Crystal	Symmetry	Theory	Cell volume per atom [A^3/atom]
MnFeGe	P4/nmm	PBE	13.3